First-principles data

ilmenite-type CoMnO3, neutral Mn-site vacancy, supercell size: 40 atoms
functional: r2SCAN
total magnetization of the cell: 7 μB
maximum atom-resolved spin moment: 2.788 μB

In4Ga4Se7Te (Pm, #6), Pb substituting for In (site 1 of 4), on 1 of 8 sublattice sites
functional: rVV10
remark: doubtful
total magnetization of the cell: 0.183 μB
maximum atom-resolved spin moment: 0.029 μB

NaLa2FeO6 (R-3, #148), Co substituting for Fe, on 1 of 4 sublattice sites
functional: vdW-DF-cx
total magnetization of the cell: 11 μB
maximum atom-resolved spin moment: 2.282 μB

Cd4Zn2S5Te (P1, #1), Sb substituting for S (site 5 of 5), on 1 of 10 sublattice sites
functional: HLE16
remark: doubtful
total magnetization of the cell: 1 μB
maximum atom-resolved spin moment: 0.288 μB

CsAgC2 (P42/mmc, #131), neutral H interstitial, supercell size: 32 atoms
functional: r2SCAN+rVV10
total magnetization of the cell: 1 μB
maximum atom-resolved spin moment: 0.218 μB

ZrTeS4 (Pmn21, #31), Br substituting for S (site 1 of 4), on 1 of 16 sublattice sites
functional: TASK
remark: doubtful
total magnetization of the cell: 0.042 μB
maximum atom-resolved spin moment: 0.026 μB

Mn2InTaO6 (R3), neutral Ta-on-In antisite, 40-atom cell
functional: r2SCAN+rVV10
remark: doubtful: the moment doesn't fit the electron count, so bands are partly filled on this k-mesh
total magnetization of the cell: 1.899 μB
maximum atom-resolved spin moment: 4.282 μB

gamma-Sr2GeSe4, As substituting for Se (3-fold site), on 1 of 16 sublattice sites
functional: PBEsol+D3
total magnetization of the cell: 1 μB
maximum atom-resolved spin moment: 0.626 μB

LiNbO3-type ZnTiO3 (R3c), Ta substituting for Zn, 1 in 8
functional: mBEEF
total magnetization of the cell: 3 μB
maximum atom-resolved spin moment: 0.500 μB

In2Al3PAs4 (R3m, #160), Mg substituting for In (site 2 of 2), on 1 of 8 sublattice sites
functional: r2SCAN
remark: doubtful: the moment doesn't fit the electron count, so bands are partly filled on this k-mesh
total magnetization of the cell: 0.556 μB
maximum atom-resolved spin moment: 0.061 μB

CaV2O5 (Pmmn, #59), Ir substituting for vanadium, on 1 of 8 sublattice sites
functional: DD-RSH-CAM
total magnetization of the cell: 0.000 μB

SrLaAgSeTe2 (Cmcm), As substituting for Se, 1 in 6
functional: optPBE-vdW
remark: doubtful
total magnetization of the cell: 0.310 μB
maximum atom-resolved spin moment: 0.057 μB

SrCuSF (P4/nmm), As substituting for S, 1 in 8
functional: DSH
remark: doubtful
total magnetization of the cell: 1 μB

K2NaInBr4 (P2/m), neutral Na vacancy, 32-atom cell
functional: r2SCAN
total magnetization of the cell: 1 μB
maximum atom-resolved spin moment: 0.095 μB

ilmenite-type CuVO3 (R-3, #148), Ta substituting for Cu, on 1 of 8 sublattice sites
functional: TASK
total magnetization of the cell: 4 μB
maximum atom-resolved spin moment: 1.163 μB

Ba2ZrTiO6 (P4mm, #99), Bi substituting for Zr, on 1 of 4 sublattice sites
functional: r2SCAN
remark: doubtful
total magnetization of the cell: 1 μB

Mg4Cd4S2AsTe5 (P2, #3), mid pair
functional: BEEF-vdW
remark: doubtful: the moment doesn't fit the electron count, so bands are partly filled on this k-mesh
total magnetization of the cell: 1.889 μB
maximum atom-resolved spin moment: 0.270 μB

KLa2TaO6 (R3, #146), Ba substituting for K, on 1 of 4 sublattice sites
functional: SOGGA
total magnetization of the cell: 0.969 μB
maximum atom-resolved spin moment: 0.330 μB

Al2TeSe4 (I4/m, #87), neutral Al-site vacancy, supercell size: 28 atoms
functional: PBEsol+D3(BJ)
remark: doubtful
total magnetization of the cell: 1.019 μB
maximum atom-resolved spin moment: 0.047 μB

Al4CO4 (Cmc21), Pb substituting for Al (site 3 of 3), 6.25% Pb
functional: r2SCAN
total magnetization of the cell: 1 μB
maximum atom-resolved spin moment: 0.336 μB

As2Se3 (C2/m, #12), Pd substituting for As (6-fold site), on 1 of 12 sublattice sites
functional: r2SCAN+rVV10
total magnetization of the cell: 1 μB
maximum atom-resolved spin moment: 0.360 μB

Co2In3 (P-3m1, #164), neutral In self-interstitial, supercell size: 30 atoms
functional: HSE06
remark: doubtful
total magnetization of the cell: 17.46 μB

Zn3Al2Se6 (R3, #146), In substituting for Zn, In doping level: 16.7%
functional: r2SCAN+D4
total magnetization of the cell: 0.969 μB
maximum atom-resolved spin moment: 0.229 μB

La2Ni3IrGe4 (P-4m2), Co substituting for Ni (5-fold site), 1 in 12
functional: PBEsol
remark: doubtful
total magnetization of the cell: 0.743 μB
maximum atom-resolved spin moment: 0.115 μB